First-principles data

We ran r2SCAN-D4//ωB97X-D3(BJ) on gaseous CF2Br (name: bromodifluoromethyl radical) (remark: not checked against measurements) and found that its vertical IP is 9.72 eV, its EA_vert is 0.55 eV, its AEA is 2.12 eV and its first VDE of the corresponding monoanion is 3.53 eV.
We ran PBE0-D3(BJ)//ωB97X-D3(BJ) on gaseous SO2F (name: fluorodioxosulfur) (remark: not checked against measurements) and found that its vertical IP is 12.02 eV, its first adiabatic ionization energy is 10.75 eV, its EA_vert is 2.84 eV and its first VDE of the corresponding monoanion is 4.27 eV.
When gaseous ZrH2F2 (name: difluorodihydridozirconium) is calculated with ωB97M-V//ωB97X-D3(BJ) (remark: not checked against measurements), the vertical IP is 11.39 eV, the adiabatic ionization energy (rearranged cation) is 8.62 eV, the EA_vert is 0.46 eV, the AEA is 0.81 eV and the first VDE of the corresponding monoanion is 1.17 eV.
When gaseous Zn(NCO)2 (name: bis(isocyanato)zinc) is calculated with PBE0-D3(BJ)//ωB97X-D3(BJ) (remark: not checked against measurements), the vertical IP is 10.42 eV, the first adiabatic ionization energy is 10.44 eV, the EA_vert is 0.28 eV, the AEA is 1.30 eV and the first VDE of the corresponding monoanion is 2.68 eV.
We ran PBE0-D3(BJ)//ωB97X-D3(BJ) on gaseous GaMe2Br (name: bromodimethylgallium) and found that its vertical IP is 9.49 eV.
We ran CCSD(T)//ωB97X-D3(BJ) on gaseous Mo(CNMe) (name: (methyl isocyanide)molybdenum) (remark: a ground state's spin is unsure) and found that its vertical IP is 6.41 eV.
We ran B2GP-PLYP-D3(BJ)//ωB97X-D3(BJ) on gaseous PFCl (name: chlorofluorophosphorus) (remark: not checked against measurements) and found that its vertical IP is 8.92 eV, its first adiabatic ionization energy is 8.71 eV, its EA_vert is 0.85 eV, its AEA is 1.12 eV and its first VDE of the corresponding monoanion is 1.33 eV.
When gaseous Zr(OEt) (name: ethoxozirconium) is calculated with PBE0-D3(BJ)//ωB97X-D3(BJ) (remark: not checked against measurements), the vertical IP is 5.74 eV, the first adiabatic ionization energy is 5.69 eV, the EA_vert is 0.42 eV, the AEA is 0.52 eV and the first VDE of the corresponding monoanion is 0.63 eV.
When gaseous Ir(acac)(CO)2 (name: (acetylacetonato)dicarbonyliridium) is calculated with r2SCAN-D4//ωB97X-D3(BJ) (remark: not checked against measurements), the vertical IP is 8.16 eV, the first adiabatic ionization energy is 8.13 eV, the EA_vert is 0.38 eV, the AEA is 0.75 eV and the first VDE of the corresponding monoanion is 0.89 eV.
We ran ωB97M-V//ωB97X-D3(BJ) on gaseous RhHF2 (name: difluorohydridorhodium) (remark: not checked against measurements) and found that its vertical IP is 10.95 eV, its first adiabatic ionization energy is 10.78 eV, its EA_vert is 2.70 eV, its AEA is 3.00 eV and its first VDE of the corresponding monoanion is 3.26 eV.
We ran B2GP-PLYP-D3(BJ)//ωB97X-D3(BJ) on gaseous V(SH)2 (name: bis(sulfanyl)vanadium) (remark: not checked against measurements) and found that its vertical IP is 8.75 eV, its EA_vert is 1.55 eV, its AEA is 1.62 eV and its first VDE of the corresponding monoanion is 1.69 eV.
When gaseous IrF(CO) (name: carbonylfluoroiridium) is calculated with PBE0-D3(BJ)//ωB97X-D3(BJ) (remark: not checked against measurements), the vertical IP is 10.14 eV, the first adiabatic ionization energy is 9.74 eV, the EA_vert is 2.80 eV, the AEA is 2.96 eV and the first VDE of the corresponding monoanion is 3.10 eV.
When gaseous RuO4 (name: ruthenium tetroxide) is calculated with CCSD(T)//ωB97X-D3(BJ), the vertical IP is 12.77 eV.
When gaseous RuF2(CO) (name: carbonyldifluororuthenium) is calculated with CCSD(T)//ωB97X-D3(BJ) (remark: not checked against measurements), the vertical IP is 9.91 eV, the first adiabatic ionization energy is 9.38 eV, the EA_vert is 2.67 eV, the AEA is 2.91 eV and the first VDE of the corresponding monoanion is 3.10 eV.
When gaseous Mn(MeCp)(CO)3 (name: tricarbonyl(methylcyclopentadienyl)manganese) is calculated with PBE0-D3(BJ)//ωB97X-D3(BJ) (remark: not checked against measurements; the double hybrid and the other functionals disagree), the vertical IP is 7.81 eV.
We ran CCSD(T)//ωB97X-D3(BJ) on gaseous BMe3(AsH3) (name: (arsine)trimethylboron) (remark: not checked against measurements) and found that its vertical IP is 10.20 eV, its first adiabatic ionization energy is 9.03 eV, its EA (adiabatic, anion made up of loosely associated fragments) is 0.30 eV and its vertical detachment energy (VDE) of the anion as a loosely bound fragment complex is 2.28 eV.
When gaseous Ni(OMe) (name: methoxonickel) is calculated with PBE0-D3(BJ)//ωB97X-D3(BJ) (remark: not checked against measurements), the vertical IP is 7.88 eV, the first adiabatic ionization energy is 7.76 eV and the EA_vert is 1.07 eV.
We ran r2SCAN-D4//ωB97X-D3(BJ) on gaseous RhCp(CO)(PH3) (name: carbonyl(cyclopentadienyl)(phosphine)rhodium) (remark: not checked against measurements) and found that its vertical IP is 6.93 eV, its first adiabatic ionization energy is 6.74 eV, its AEA is 0.42 eV and its first VDE of the corresponding monoanion is 1.06 eV.
We ran B2GP-PLYP-D3(BJ)//ωB97X-D3(BJ) on gaseous HfH(NMe2)3 (name: tris(dimethylamido)hydridohafnium) (remark: not checked against measurements) and found that its vertical IP is 8.07 eV and its first adiabatic ionization energy is 7.34 eV.
We ran CCSD(T)//ωB97X-D3(BJ) on gaseous Co(CO)2(NO) (name: dicarbonyl(nitrosyl)cobalt) (remark: not a one-electron transition, so may not be a spectrum's first strong band) and found that its vertical IP is 7.91 eV.
We ran PBE0-D3(BJ)//ωB97X-D3(BJ) on gaseous Se(SiMe3)2 (name: bis(trimethylsilyl)selenium) (remark: not checked against measurements) and found that its vertical IP is 8.10 eV and its first adiabatic ionization energy is 7.75 eV.
When gaseous HfCp(OMe) (name: (cyclopentadienyl)(methoxo)hafnium) is calculated with ωB97M-V//ωB97X-D3(BJ) (remark: not checked against measurements; spin-contaminated), the vertical IP is 6.29 eV, the first adiabatic ionization energy is 5.97 eV, the EA_vert is 0.15 eV, the AEA is 0.20 eV and the first VDE of the corresponding monoanion is 0.23 eV.
When gaseous NClBr2 (name: dibromochloroamine) is calculated with CCSD(T)//ωB97X-D3(BJ), the vertical IP is 9.94 eV.
We ran ωB97M-V//ωB97X-D3(BJ) on gaseous Zr(NHMe)(OMe)3 (name: trimethoxo(methylamido)zirconium) (remark: not checked against measurements) and found that its vertical IP is 8.20 eV and its first adiabatic ionization energy is 7.52 eV.